{"compound": "Pt₂NbSe₄STe", "space_group": "Cm", "method": "DFT-HSE06", "remark": "doubtful: it includes the strain energy of another functional's geometry", "ΔH_f [eV atom⁻¹]": -0.53}
{"compound": "Cu2CoAlO4", "space_group": "P-3m1", "method": "DFT-r2SCAN", "ΔH_f [eV atom⁻¹]": -1.74}
{"compound": "In₂BN₂Sb", "space_group": "P3m1", "method": "DFT-HSE06", "remark": "doubtful: it includes the strain energy of another functional's geometry", "ΔH_f [eV atom⁻¹]": 0.30}
{"compound": "VHf₄SSe₉", "space_group": "P3m1", "method": "vdW-DF2", "remark": "doubtful: it includes the strain energy of another functional's geometry", "ΔH_f [eV atom⁻¹]": -1.20}